Relaxed structures from a DFT study of an ordered monolayer of the carboxylic acid C19H38O2 (R-COOH → RCOO* + H*, R = octadecyl, H* on a surface anion) on bare tetragonal SrTiO3(001), SrO-ended

They can include metastable forms, forms that only their symmetry keeps from distorting, and reference structures, such as a clean host or a free molecule. Many lattices were held, and may come from another functional. Learned potentials proposed many of the starting structures, and made any amorphous part.

A slab (57 C, 114 H, 34 O, 12 Sr and 8 Ti atoms), relaxed in rev-vdW-DF2 with the first 20 atoms held:
225
Lattice="5.5023 0 0 0 11.0046 0 0 0 54" pbc="T T F"
O 5.495 0.001 1
O 2.754 2.752 1
O 5.495 5.503 1
O 2.754 8.255 1
Sr 2.751 0.003 1.193
Sr 5.499 2.754 1.193
Sr 2.751 5.505 1.193
Sr 5.499 8.256 1.193
Ti 5.501 0.002 2.918
Ti 2.749 2.753 2.918
Ti 5.501 5.505 2.918
Ti 2.749 8.256 2.918
O 4.061 1.313 2.957
O 1.31 1.441 2.95
O 4.188 4.064 2.958
O 1.437 4.192 2.951
O 4.061 6.816 2.957
O 1.31 6.943 2.95
O 4.188 9.567 2.958
O 1.437 9.694 2.951
O 5.421 0.071 4.93
O 2.807 8.234 4.89
Sr 0.007 2.739 4.993
O 2.84 2.795 5.002
O 5.414 5.435 4.981
Sr 2.777 5.541 4.996
Sr 5.467 8.251 4.959
Sr 2.759 10.967 4.975
O 1.211 9.514 6.699
O 1.525 1.248 6.826
O 1.469 6.739 6.792
Ti 0.034 0.036 6.867
Ti 2.749 2.755 6.922
O 1.238 3.981 6.926
Ti 0.037 5.545 6.877
O 3.997 9.775 6.946
O 4.232 6.976 6.995
Ti 2.721 8.352 6.953
O 4.298 1.523 7.068
O 3.989 4.242 7.194
O 2.485 8.308 8.76
Sr 2.845 5.776 8.928
Sr 5.475 8.293 8.901
O 0.258 10.787 8.85
O 2.476 2.478 8.997
Sr 5.471 2.906 8.952
O 0.293 5.674 8.973
Sr 2.824 10.954 9.247
H 5.5 0.298 9.675
H 2.804 2.971 9.792
H 0.154 5.339 9.9
O 3.542 4.175 10.726
O 4.09 7.135 10.799
O 5.001 1.262 10.855
O 4.032 9.367 10.894
C 3.491 8.229 11.103
O 0.19 4.314 11.297
H 1.468 8.944 11.345
O 1.54 0.458 11.375
H 1.67 7.157 11.482
C 4.459 4.347 11.612
C 0.433 0.961 11.711
C 2.115 8.139 11.736
H 1.961 4.142 13.013
C 4.067 4.664 13.038
H 3.863 5.753 13.036
H 3.61 0.527 13.215
C 0.163 1.231 13.172
H 5.389 2.294 13.276
C 2.145 8.28 13.265
H 5.493 8.121 13.381
H 3.023 2.823 13.517
H 2.261 9.347 13.523
C 2.86 3.914 13.611
H 4.805 10.294 13.618
H 1.103 1.075 13.725
H 4.958 4.523 13.671
H 0.852 6.611 13.69
H 3.027 7.754 13.679
C 4.553 0.356 13.766
C 0.878 7.7 13.892
C 2.651 4.28 15.087
H 2.43 5.363 15.169
C 4.383 0.648 15.258
H 0.583 3.653 15.296
H 4.154 1.723 15.398
C 0.776 7.95 15.395
H 2.331 10.984 15.447
H 3.605 4.132 15.634
H 4.185 7.42 15.556
H 0.649 9.034 15.581
H 1.762 2.399 15.686
H 5.351 0.483 15.773
C 1.556 3.481 15.796
H 3.531 9.74 15.813
H 5.296 6.091 15.898
H 1.733 7.672 15.881
C 3.307 10.816 15.946
C 5.141 7.176 16.058
C 1.424 3.817 17.284
C 3.175 0.125 17.436
H 1.219 4.899 17.405
H 4.863 3.198 17.503
H 2.963 1.204 17.568
C 5.012 7.459 17.552
H 2.943 6.85 17.732
H 4.824 8.539 17.708
H 1.119 10.489 17.65
H 2.397 3.64 17.785
H 0.533 1.929 17.861
H 4.151 10.955 17.933
C 0.335 3.011 17.996
H 2.305 9.231 18.01
H 4.104 5.567 18.081
H 0.478 7.249 18.05
C 2.096 10.311 18.143
C 3.912 6.648 18.231
C 0.213 3.32 19.489
H 0.015 4.401 19.629
C 1.974 10.625 19.633
H 3.65 2.703 19.699
C 3.784 6.942 19.724
H 1.766 0.701 19.766
H 5.419 9.989 19.845
H 1.718 6.329 19.919
H 3.589 8.022 19.87
H 1.186 3.128 19.984
H 4.82 1.428 20.05
H 2.95 10.446 20.127
C 4.624 2.51 20.192
H 4.755 6.743 20.221
H 1.099 8.729 20.204
H 2.883 5.05 20.268
C 0.892 9.809 20.339
C 2.69 6.131 20.414
C 4.501 2.81 21.687
H 4.305 3.891 21.832
C 0.768 10.12 21.829
H 2.435 2.195 21.893
C 2.569 6.433 21.906
H 0.563 0.196 21.964
H 2.377 7.514 22.049
H 4.21 9.488 22.035
H 0.504 5.825 22.112
H 3.603 0.918 22.24
H 5.474 2.614 22.181
H 1.742 9.937 22.325
C 3.409 1.998 22.385
H 3.542 6.235 22.399
H 5.389 8.225 22.395
H 1.668 4.545 22.46
C 5.184 9.305 22.531
C 1.477 5.626 22.604
C 3.288 2.296 23.88
H 3.093 3.376 24.027
C 5.059 9.615 24.022
H 1.223 1.682 24.092
C 1.361 5.929 24.097
H 1.168 7.011 24.239
H 2.998 8.984 24.227
H 4.854 10.695 24.157
H 4.799 5.316 24.299
H 2.391 0.404 24.436
H 4.262 2.099 24.372
H 0.531 9.43 24.517
C 2.198 1.485 24.581
H 2.335 5.732 24.588
H 4.176 7.72 24.587
H 0.464 4.04 24.652
C 3.972 8.8 24.722
C 0.269 5.121 24.794
C 2.085 1.787 26.075
H 1.899 2.87 26.217
C 3.848 9.112 26.213
H 0.016 1.189 26.302
C 0.143 5.423 26.287
H 3.649 10.194 26.347
H 5.447 6.504 26.43
H 1.785 8.494 26.422
H 3.582 4.804 26.471
H 3.06 1.586 26.562
H 4.822 8.924 26.709
H 1.177 10.91 26.651
C 0.993 0.989 26.787
H 4.75 3.529 26.822
H 1.114 5.229 26.784
H 2.956 7.223 26.783
C 2.758 8.305 26.917
C 4.551 4.608 26.973
C 0.895 1.309 28.278
H 0.722 2.395 28.408
C 2.638 8.622 28.407
H 4.325 0.742 28.533
C 4.408 4.893 28.468
H 2.447 9.705 28.537
H 2.342 4.281 28.608
H 4.212 5.972 28.622
H 0.572 8.017 28.616
H 1.872 1.104 28.759
H 3.611 8.429 28.901
H 5.471 10.453 28.892
C 5.303 0.536 29.011
H 3.498 2.997 28.956
H 5.37 4.687 28.979
H 1.733 6.741 28.986
C 3.298 4.072 29.124
C 1.543 7.825 29.114
C 5.221 0.882 30.499
H 5.096 1.975 30.609
C 3.14 4.339 30.62
C 1.416 8.148 30.604
H 1.233 9.232 30.726
H 3.11 0.416 30.777
H 2.9 5.398 30.811
H 4.831 7.552 30.825
H 0.685 0.639 30.982
H 2.335 3.725 31.057
H 2.382 7.948 31.104
C 4.086 0.158 31.222
H 4.071 4.111 31.166
H 0.49 6.27 31.222
H 4.201 10.069 31.15
C 0.307 7.355 31.294
H 4.047 0.424 32.29
H 0.224 7.613 32.362

A slab (28 O, 12 Sr and 8 Ti atoms), relaxed in rev-vdW-DF2 with the first 20 atoms held:
48
Lattice="5.5023 0 0 0 11.0046 0 0 0 54" pbc="T T F"
O 5.495 0.001 1
O 2.754 2.752 1
O 5.495 5.503 1
O 2.754 8.255 1
Sr 2.751 0.003 1.193
Sr 5.499 2.754 1.193
Sr 2.751 5.505 1.193
Sr 5.499 8.256 1.193
Ti 5.501 0.002 2.918
Ti 2.749 2.753 2.918
Ti 5.501 5.505 2.918
Ti 2.749 8.256 2.918
O 4.061 1.313 2.957
O 1.31 1.441 2.95
O 4.188 4.064 2.957
O 1.437 4.192 2.951
O 4.061 6.816 2.957
O 1.31 6.943 2.95
O 4.188 9.567 2.957
O 1.437 9.694 2.951
O 0.004 0.001 4.939
O 2.745 2.752 4.94
Sr 5.5 2.751 4.937
O 0.002 5.505 4.939
Sr 2.748 5.503 4.936
O 2.748 8.255 4.94
Sr 5.497 8.257 4.937
Sr 2.747 11.003 4.939
O 1.49 1.261 6.922
O 4.239 1.492 6.915
O 1.258 4.012 6.918
O 4.01 4.245 6.915
O 1.495 6.761 6.921
O 4.247 6.999 6.917
O 1.257 9.512 6.92
O 4.009 9.748 6.916
Ti 2.745 2.748 6.951
Ti 5.496 5.5 6.952
Ti 2.744 8.249 6.955
Ti 5.496 11.001 6.955
Sr 2.75 0 8.715
Sr 5.496 2.75 8.714
Sr 2.742 5.493 8.717
Sr 5.492 8.247 8.714
O 5.496 0.004 8.895
O 2.754 2.757 8.893
O 0 5.502 8.895
O 2.756 8.256 8.893

A slab (57 C, 114 H, 34 O, 12 Sr and 8 Ti atoms), relaxed in rev-vdW-DF2 with the first 20 atoms held:
225
Lattice="5.5023 0 0 0 11.0046 0 0 0 54" pbc="T T F"
O 5.495 0.001 1
O 2.754 2.752 1
O 5.495 5.503 1
O 2.754 8.255 1
Sr 2.751 0.003 1.193
Sr 5.499 2.754 1.193
Sr 2.751 5.505 1.193
Sr 5.499 8.256 1.193
Ti 5.501 0.002 2.918
Ti 2.749 2.753 2.918
Ti 5.501 5.505 2.918
Ti 2.749 8.256 2.918
O 4.061 1.313 2.957
O 1.31 1.441 2.95
O 4.188 4.064 2.958
O 1.437 4.192 2.951
O 4.061 6.816 2.957
O 1.31 6.943 2.95
O 4.188 9.567 2.958
O 1.437 9.694 2.951
O 0.015 0.014 4.934
O 2.764 2.746 4.926
O 5.483 5.561 4.945
Sr 2.743 10.992 4.949
Sr 0.005 2.782 4.964
Sr 2.739 5.504 4.998
Sr 0.005 8.182 5.02
O 2.742 8.208 4.991
Ti 2.783 2.737 6.816
O 1.263 3.998 6.849
O 3.954 9.815 6.826
O 1.495 1.27 6.898
O 4.246 1.543 6.901
O 3.973 4.267 6.925
Ti 2.795 8.217 6.931
Ti 0.005 10.924 6.858
O 1.543 6.76 7.036
O 1.214 9.518 6.953
Ti 0.035 5.472 7.053
O 4.274 7.074 7.107
Sr 2.771 0.061 8.8
Sr 0.098 2.713 8.784
O 5.359 0.176 8.875
O 2.608 2.747 8.945
O 0.029 5.34 8.877
O 2.645 8.574 8.947
Sr 2.813 5.356 9.067
Sr 0.18 7.908 9.326
H 3.059 8.109 9.729
H 0.066 10.672 9.719
H 3.143 2.655 9.784
O 4.481 2.494 10.939
O 3.79 7.239 10.906
O 1.619 6.753 11.039
O 0.333 9.782 11.03
O 2.027 0.255 11.158
O 3.303 4.357 11.354
C 2.74 6.961 11.603
C 4.074 3.427 11.728
C 1.156 10.516 11.697
C 2.862 6.897 13.107
H 0.043 2.999 13.227
C 4.492 3.327 13.179
C 1.084 10.497 13.212
H 1.889 4.995 13.319
H 3.893 6.58 13.337
H 3.687 1.329 13.375
H 0.171 8.548 13.381
H 0.907 0.536 13.535
H 2.775 7.938 13.479
H 0.817 6.37 13.595
H 4.545 9.887 13.577
H 2.103 10.259 13.571
H 4.407 4.314 13.661
H 2.538 2.609 13.776
C 1.837 5.991 13.791
C 0.065 9.55 13.833
C 3.596 2.302 13.891
C 2.081 5.874 15.297
C 0.242 9.468 15.349
C 3.924 2.157 15.374
H 4.982 1.845 15.49
H 1.243 3.891 15.513
H 3.131 5.561 15.472
H 3.116 0.164 15.605
H 4.901 7.489 15.569
H 1.289 9.177 15.569
H 1.984 6.87 15.773
H 0.115 10.475 15.795
H 1.96 1.456 15.945
H 3.844 3.144 15.87
H 0.098 5.194 15.854
H 3.754 8.795 15.889
C 1.152 4.882 15.999
C 4.807 8.484 16.044
C 3.017 1.156 16.087
C 1.438 4.739 17.496
C 5.089 8.359 17.541
C 3.308 1.023 17.58
H 2.499 4.449 17.635
H 4.366 0.723 17.722
H 0.645 2.736 17.703
H 0.647 8.066 17.684
H 4.282 6.364 17.761
H 2.49 10.036 17.786
H 1.331 5.726 17.987
H 4.985 9.352 18.021
H 3.208 2.013 18.065
H 4.984 4.012 18.077
H 3.13 7.651 18.133
H 1.341 0.323 18.15
C 0.543 3.719 18.202
C 2.399 0.017 18.282
C 4.191 7.351 18.255
C 0.855 3.564 19.692
C 4.51 7.204 19.742
H 1.918 3.274 19.813
C 2.702 10.869 19.771
H 0.068 1.558 19.896
H 3.717 5.203 19.949
H 0.07 6.91 19.859
H 3.762 10.571 19.898
H 1.896 8.87 19.964
H 0.752 4.546 20.193
H 4.414 8.189 20.239
H 2.604 0.848 20.271
H 4.409 2.829 20.288
H 2.561 6.48 20.343
C 5.473 2.538 20.402
H 0.745 10.152 20.356
C 3.624 6.184 20.454
C 1.806 9.85 20.472
C 0.294 2.376 21.888
C 3.951 6.023 21.938
H 1.355 2.077 22
H 5.013 5.724 22.048
C 2.127 9.682 21.956
H 4.991 0.376 22.091
H 3.149 4.023 22.134
H 1.322 7.683 22.146
H 3.187 9.379 22.067
H 0.204 3.357 22.393
H 3.86 7.004 22.445
H 3.847 1.658 22.497
H 2.002 5.303 22.54
H 2.039 10.661 22.465
C 4.908 1.355 22.601
C 3.063 5.001 22.646
H 0.174 8.963 22.55
C 1.235 8.66 22.659
C 5.241 1.185 24.083
C 3.396 4.83 24.127
C 1.564 8.489 24.141
H 0.799 0.875 24.187
H 4.455 4.52 24.23
H 2.624 8.181 24.247
H 2.575 2.837 24.33
H 0.744 6.496 24.34
H 4.423 10.195 24.285
H 5.164 2.165 24.593
H 3.318 5.811 24.637
H 3.288 0.481 24.697
H 1.443 4.129 24.743
H 1.484 9.469 24.65
C 4.348 0.17 24.797
C 2.502 3.817 24.841
H 5.113 7.788 24.75
C 0.669 7.475 24.851
C 2.844 3.644 26.32
C 1.007 7.304 26.331
C 4.686 10.999 26.278
H 3.902 3.326 26.416
H 2.066 6.988 26.431
H 0.241 10.681 26.377
H 2.008 1.658 26.525
H 0.172 5.316 26.537
H 3.85 9.011 26.48
H 4.618 0.974 26.79
H 2.778 4.625 26.83
H 0.938 8.285 26.84
H 2.731 10.31 26.905
C 1.949 2.636 27.041
H 0.892 2.958 26.955
H 4.556 6.616 26.964
C 3.788 9.99 26.995
C 0.112 6.295 27.051
C 2.308 2.455 28.515
C 0.47 6.118 28.526
C 4.14 9.809 28.471
H 3.364 2.126 28.594
H 1.526 5.79 28.606
H 5.196 9.482 28.556
H 1.458 0.476 28.728
H 3.291 7.827 28.683
H 5.124 4.139 28.751
H 2.26 3.435 29.029
H 0.422 7.1 29.036
H 4.086 10.788 28.984
H 2.187 9.135 29.122
C 1.413 1.454 29.244
H 0.357 1.784 29.17
H 4.023 5.449 29.185
C 3.244 8.806 29.199
C 5.078 5.12 29.261
C 1.783 1.266 30.716
C 5.448 4.941 30.735
H 4.667 8.292 30.74
C 3.611 8.62 30.671
H 2.837 0.936 30.782
H 1 4.61 30.804
H 2.748 6.629 30.898
H 0.907 10.285 30.933
H 4.574 2.957 30.968
H 1.739 2.243 31.232
H 5.406 5.922 31.245
H 3.564 9.597 31.187
C 0.884 0.262 31.435
H 5.337 0.603 31.44
C 2.715 7.614 31.391
H 1.663 7.947 31.388
C 4.548 3.943 31.46
H 3.499 4.282 31.458
H 3.018 7.476 32.441
H 1.193 0.112 32.482
H 4.854 3.804 32.509

A slab (57 C, 114 H, 34 O, 12 Sr and 8 Ti atoms), relaxed in rev-vdW-DF2 with the first 20 atoms held:
225
Lattice="5.5023 0 0 0 11.0046 0 0 0 54" pbc="T T F"
O 5.495 0.001 1
O 2.754 2.752 1
O 5.495 5.503 1
O 2.754 8.255 1
Sr 2.751 0.003 1.193
Sr 5.499 2.754 1.193
Sr 2.751 5.505 1.193
Sr 5.499 8.256 1.193
Ti 5.501 0.002 2.918
Ti 2.749 2.753 2.918
Ti 5.501 5.505 2.918
Ti 2.749 8.256 2.918
O 4.061 1.313 2.957
O 1.31 1.441 2.95
O 4.188 4.064 2.958
O 1.437 4.192 2.951
O 4.061 6.816 2.957
O 1.31 6.943 2.95
O 4.188 9.567 2.958
O 1.437 9.694 2.951
O 2.728 2.753 4.931
O 0.036 5.541 4.936
O 5.487 10.991 4.944
Sr 5.498 2.779 4.975
Sr 2.74 5.496 4.998
O 2.755 8.244 4.98
Sr 5.475 8.189 5.022
Sr 2.751 10.997 4.952
Ti 2.734 2.729 6.83
O 4.227 4.007 6.843
O 1.542 9.803 6.843
O 4.039 1.276 6.876
O 1.284 1.51 6.895
Ti 2.69 8.227 6.911
Ti 5.499 10.945 6.867
O 1.515 4.233 6.974
Ti 5.443 5.483 7.03
O 3.968 6.779 6.968
O 4.288 9.526 7.021
O 1.245 7.044 7.058
Sr 2.762 0.025 8.809
Sr 5.485 2.771 8.838
O 5.415 5.413 8.847
O 0.173 0.225 8.92
O 2.952 2.624 8.942
O 2.797 8.491 8.94
Sr 2.638 5.393 9.012
Sr 5.27 7.925 9.314
H 2.369 8.084 9.737
H 5.423 10.719 9.742
H 2.55 2.888 9.816
O 1.684 3.896 10.833
O 3.787 6.654 10.968
O 1.626 7.206 10.968
O 4.916 9.769 10.988
O 5.357 2.699 11.349
O 3.039 10.978 11.279
C 2.733 7.003 11.593
C 0.829 3.428 11.688
C 4.124 10.49 11.712
H 4.772 0.891 13.122
C 1.056 3.733 13.149
C 2.799 7.211 13.088
H 1.106 10.218 13.13
C 4.531 10.814 13.136
H 3.097 2.988 13.21
H 4.874 6.663 13.25
H 2.945 8.299 13.239
H 1.359 4.787 13.259
H 1.809 6.986 13.522
H 1.874 1.761 13.552
H 3.76 5.342 13.588
H 5.495 8.93 13.598
C 2.142 2.818 13.742
H 0.106 3.585 13.689
C 0.191 10.012 13.715
C 3.923 6.423 13.759
H 3.627 10.723 13.765
C 2.305 3.061 15.242
C 0.408 10.34 15.195
H 0.649 0.412 15.304
C 4.041 6.702 15.256
H 4.352 2.37 15.408
H 2.538 4.129 15.417
H 0.605 6.08 15.426
H 4.233 7.78 15.418
H 2.463 9.67 15.365
H 3.143 1.128 15.745
H 1.333 2.882 15.746
H 1.265 8.429 15.744
H 4.956 10.195 15.742
H 4.941 4.803 15.774
H 3.073 6.493 15.754
C 3.376 2.198 15.905
C 5.141 5.881 15.929
C 1.493 9.505 15.874
C 3.51 2.473 17.402
C 5.285 6.158 17.425
C 1.645 9.813 17.365
H 1.871 10.889 17.499
H 0.06 1.816 17.595
H 3.724 3.548 17.561
H 1.843 5.51 17.59
H 5.497 7.234 17.582
H 3.698 9.152 17.562
H 4.37 0.559 17.935
H 2.534 2.289 17.895
H 0.661 4.246 17.937
H 4.317 5.968 17.928
H 2.503 7.902 17.914
H 0.673 9.647 17.871
C 4.587 1.635 18.088
C 0.873 5.322 18.094
C 2.722 8.978 18.058
C 4.713 1.922 19.583
C 1.018 5.6 19.589
C 2.856 9.273 19.552
H 4.923 2.999 19.735
H 1.232 6.676 19.744
H 4.912 8.626 19.748
H 3.07 10.35 19.698
H 1.267 1.277 19.778
H 3.075 4.95 19.765
H 1.882 9.093 20.049
H 0.082 0.014 20.121
H 3.738 1.736 20.076
H 1.891 3.688 20.113
H 0.047 5.414 20.091
H 3.726 7.365 20.093
C 3.937 8.442 20.243
C 0.292 1.091 20.272
C 2.104 4.764 20.265
C 4.067 8.73 21.738
C 0.42 1.38 21.767
C 2.242 5.05 21.76
H 0.626 2.458 21.917
H 4.302 4.41 21.946
H 2.451 6.128 21.91
H 0.624 8.092 21.931
H 4.274 9.808 21.889
H 2.479 0.742 21.961
H 3.093 8.542 22.233
H 4.948 1.191 22.261
H 3.121 3.144 22.296
H 1.27 4.862 22.26
H 4.946 6.825 22.276
H 1.298 10.48 22.307
C 3.329 4.222 22.444
C 5.153 7.903 22.426
C 1.505 0.554 22.456
C 3.462 4.515 23.938
C 5.282 8.194 23.921
C 1.632 0.847 23.95
H 3.692 0.213 24.148
H 1.837 1.925 24.098
H 0.019 3.879 24.133
H 3.668 5.594 24.085
H 1.839 7.556 24.113
H 5.488 9.272 24.07
H 0.658 0.657 24.445
H 2.488 4.327 24.435
H 4.308 8.005 24.416
H 4.342 2.613 24.485
H 0.659 6.291 24.466
H 2.514 9.951 24.497
C 2.718 0.025 24.643
C 4.548 3.692 24.629
C 0.866 7.369 24.611
C 2.845 0.323 26.136
C 4.676 3.992 26.122
C 0.997 7.668 26.104
H 1.201 8.747 26.247
H 3.045 1.403 26.28
H 1.234 3.359 26.326
H 4.881 5.071 26.265
H 3.059 7.037 26.304
H 4.907 10.702 26.337
H 1.871 0.133 26.631
H 3.702 3.805 26.617
H 0.024 7.48 26.601
H 0.055 2.094 26.681
H 1.881 5.77 26.659
H 3.733 9.432 26.69
C 0.259 3.173 26.82
C 2.085 6.85 26.799
C 3.934 10.512 26.832
C 0.383 3.481 28.313
C 2.209 7.156 28.291
C 4.057 10.817 28.324
H 0.589 4.561 28.449
H 2.416 8.235 28.429
H 4.259 0.893 28.462
H 2.44 2.844 28.526
H 4.267 6.518 28.504
H 0.614 10.187 28.537
H 4.909 3.3 28.805
H 1.233 6.974 28.783
H 3.081 10.632 28.816
H 1.258 1.584 28.885
H 3.083 5.258 28.86
H 4.938 8.922 28.892
C 1.464 2.664 29.019
C 3.29 6.337 28.996
C 5.14 10.003 29.029
C 1.588 2.977 30.511
C 3.414 6.647 30.489
C 5.262 10.314 30.522
H 1.798 4.055 30.639
H 3.623 7.725 30.62
H 5.47 0.387 30.652
H 3.656 2.32 30.738
H 5.482 5.991 30.716
H 1.828 9.658 30.751
H 0.613 2.8 31.003
H 2.439 6.469 30.981
H 4.286 10.134 31.012
H 2.456 1.074 31.135
H 4.283 4.743 31.108
H 0.628 8.411 31.144
C 2.671 2.153 31.206
C 4.497 5.822 31.182
C 0.842 9.489 31.217
H 2.759 2.41 32.273
H 4.583 6.076 32.251
H 0.928 9.745 32.285

A slab (19 C, 38 H, 16 O, 6 Sr and 4 Ti atoms), relaxed in rev-vdW-DF2 with the first 10 atoms held:
83
Lattice="5.5023 0 0 0 5.5023 0 0 0 54" pbc="T T F"
O 5.495 0.001 1
O 2.754 2.752 1
Sr 2.751 0.003 1.193
Sr 5.499 2.754 1.193
Ti 5.501 0.002 2.918
Ti 2.749 2.753 2.918
O 4.061 1.313 2.957
O 1.31 1.441 2.95
O 4.188 4.064 2.957
O 1.437 4.192 2.951
O 0.012 0.071 4.933
Sr 2.739 0.023 4.988
O 2.757 2.657 4.958
Sr 5.484 2.748 4.959
Ti 2.757 2.806 6.835
O 1.262 3.979 6.8
O 3.985 4.228 6.835
Ti 0.027 0.009 7.019
O 1.514 1.28 7.097
O 4.216 1.493 7.057
Sr 0.02 2.786 8.822
O 5.496 5.237 8.816
Sr 2.852 0.142 8.996
O 2.808 3.126 9.057
H 2.62 2.69 9.914
O 1.227 1.438 10.748
O 4.482 1.409 10.805
C 0.113 0.947 11.163
H 4.111 3.964 11.501
H 0.999 4.63 11.866
C 0.179 5.312 12.164
C 4.388 4.538 12.407
H 3.565 5.25 12.598
H 3.097 2.076 12.966
H 0.519 0.268 13.114
H 5.41 2.912 13.402
C 4.536 3.57 13.583
C 3.309 2.7 13.855
H 2.42 3.345 14
H 2.219 0.183 14.493
H 4.78 4.154 14.493
H 4.43 1.225 14.975
C 3.498 1.816 15.09
C 2.336 0.862 15.359
H 1.392 1.44 15.424
H 3.659 2.459 15.979
H 1.262 3.874 15.996
C 2.506 0.026 16.628
H 3.457 4.962 16.567
C 1.352 4.553 16.866
H 0.399 5.119 16.907
H 2.607 0.699 17.502
H 0.268 2.066 17.488
H 2.454 3.159 18.102
C 1.5 3.722 18.14
C 0.347 2.742 18.36
H 4.894 3.305 18.393
H 4.759 0.253 18.981
H 1.582 4.398 19.014
H 1.441 1.35 19.604
C 0.486 1.912 19.636
C 4.835 0.931 19.854
H 3.88 1.491 19.887
H 0.562 2.589 20.509
H 3.743 3.946 20.489
C 4.98 0.102 21.13
H 0.432 5.042 21.093
C 3.828 4.625 21.359
H 2.874 5.188 21.398
H 5.062 0.781 22
H 2.726 2.149 21.999
H 4.929 3.228 22.591
C 3.979 3.796 22.636
C 2.822 2.824 22.872
H 1.871 3.391 22.922
H 1.688 0.342 23.52
H 4.072 4.474 23.507
H 3.922 1.417 24.088
C 2.977 1.989 24.143
C 1.811 1.028 24.374
H 0.863 1.58 24.492
H 3.081 2.667 25.012
H 1.958 0.416 25.278

A slab (19 C, 38 H, 16 O, 6 Sr and 4 Ti atoms), relaxed in rev-vdW-DF2 with the first 10 atoms held:
83
Lattice="5.5023 0 0 0 5.5023 0 0 0 54" pbc="T T F"
O 5.495 0.001 1
O 2.754 2.752 1
Sr 2.751 0.003 1.193
Sr 5.499 2.754 1.193
Ti 5.501 0.002 2.918
Ti 2.749 2.753 2.918
O 4.061 1.313 2.957
O 1.31 1.441 2.95
O 4.188 4.064 2.957
O 1.437 4.192 2.951
O 0.032 0.039 4.93
Sr 2.746 0.005 4.973
O 2.712 2.702 4.954
Sr 5.501 2.753 4.977
Ti 2.762 2.755 6.842
O 4.051 4.174 6.835
O 4.175 1.451 6.946
O 1.331 4.059 6.92
Ti 0.005 5.497 7.016
O 1.455 1.337 7.054
O 5.407 5.4 8.848
Sr 2.786 5.466 8.837
Sr 5.501 2.767 8.851
O 2.9 2.976 9.016
H 2.616 2.449 9.817
O 2.098 1.187 10.849
O 0.235 2.359 11.289
C 1.097 1.489 11.609
H 5.235 4.653 12.113
H 4.318 0.449 12.91
C 0.965 0.752 12.921
C 5.234 5.338 12.98
H 1.878 0.157 13.083
H 4.064 2.852 13.553
H 0.899 1.502 13.73
H 0.695 3.946 14.311
C 5.247 4.516 14.269
C 4.086 3.534 14.425
H 3.125 4.085 14.415
H 3.038 1.017 15.075
H 5.269 5.2 15.141
H 5.163 2.188 15.735
C 4.193 2.726 15.722
C 3.063 1.719 15.929
H 2.091 2.251 15.916
H 4.227 3.422 16.584
H 2.013 4.729 16.569
H 4.154 0.387 17.241
C 3.184 0.924 17.23
H 1.081 0.455 17.431
C 2.05 5.42 17.434
H 3.216 1.622 18.089
H 0.988 2.924 18.06
H 3.141 4.067 18.723
C 2.174 4.61 18.724
C 1.036 3.609 18.928
H 0.07 4.153 18.936
H 5.474 1.108 19.558
H 2.218 5.299 19.59
H 2.13 2.244 20.202
C 1.166 2.792 20.214
C 0.025 1.795 20.424
H 4.563 2.341 20.436
H 1.22 3.477 21.082
H 4.45 4.808 21.071
H 1.121 0.428 21.694
C 0.161 0.981 21.712
C 4.517 5.496 21.936
H 3.558 0.547 21.957
H 0.225 1.671 22.576
H 3.432 3.013 22.587
H 0.113 4.121 23.195
C 4.659 4.68 23.222
C 3.508 3.7 23.451
H 2.552 4.259 23.479
H 2.388 1.213 24.114
H 4.734 5.367 24.088
H 4.6 2.319 24.703
C 3.649 2.883 24.736
C 2.487 1.915 24.959
H 1.532 2.46 25.048
H 3.732 3.571 25.597
H 2.621 1.32 25.876

A slab (19 C, 38 H, 16 O, 6 Sr and 4 Ti atoms), relaxed in rev-vdW-DF2 with the first 10 atoms held:
83
Lattice="5.5023 0 0 0 5.5023 0 0 0 54" pbc="T T F"
O 5.495 0.001 1
O 2.754 2.752 1
Sr 2.751 0.003 1.193
Sr 5.499 2.754 1.193
Ti 5.501 0.002 2.918
Ti 2.749 2.753 2.918
O 4.061 1.313 2.957
O 1.31 1.441 2.95
O 4.188 4.064 2.957
O 1.437 4.192 2.951
O 5.434 0.012 4.932
Sr 5.477 2.741 4.987
O 2.84 2.763 4.958
Sr 2.752 5.486 4.958
O 1.526 1.26 6.8
Ti 2.692 2.76 6.835
O 1.266 3.983 6.837
Ti 5.491 0.03 7.017
O 4.222 1.52 7.094
O 4.003 4.223 7.054
Sr 2.711 0.024 8.82
O 0.263 5.5 8.814
Sr 5.357 2.857 8.994
O 2.374 2.814 9.054
H 2.811 2.614 9.907
O 4.058 1.238 10.735
O 4.093 4.493 10.803
C 4.557 0.126 11.148
H 1.528 4.105 11.493
H 0.892 1.009 11.808
C 0.206 0.204 12.133
C 0.968 4.411 12.399
H 0.25 3.601 12.618
H 3.413 3.098 12.964
H 5.264 0.572 13.079
H 2.619 5.437 13.347
C 1.951 4.578 13.559
C 2.806 3.346 13.855
H 2.149 2.473 14.038
H 5.306 2.222 14.498
H 1.381 4.855 14.469
H 4.321 4.475 14.913
C 3.712 3.561 15.07
C 4.643 2.387 15.369
H 4.044 1.461 15.478
H 1.61 1.277 16.013
H 3.085 3.767 15.961
H 0.586 3.522 16.512
C 5.501 2.588 16.618
C 0.95 1.422 16.89
H 0.363 0.487 16.986
H 3.421 0.305 17.518
H 4.843 2.74 17.496
H 2.396 2.545 18.046
C 1.81 1.609 18.14
C 2.762 0.44 18.398
H 2.174 5.006 18.483
H 1.152 1.749 19.021
H 5.229 4.811 19.025
H 4.206 1.55 19.567
C 3.618 0.614 19.651
C 4.569 4.946 19.904
H 3.981 4.01 19.987
H 2.96 0.748 20.532
H 1.536 3.815 20.544
H 0.51 0.552 21.074
C 5.424 5.119 21.159
C 0.872 3.95 21.42
H 0.286 3.014 21.503
H 4.762 5.255 22.037
H 3.343 2.828 22.063
H 2.309 5.066 22.591
C 1.725 4.129 22.677
C 2.678 2.962 22.939
H 2.095 2.024 23.025
H 5.158 1.82 23.593
H 1.062 4.264 23.555
H 4.114 4.077 24.107
C 3.53 3.142 24.196
C 4.478 1.97 24.448
H 3.916 1.031 24.591
H 2.865 3.279 25.069
H 5.098 2.13 25.345
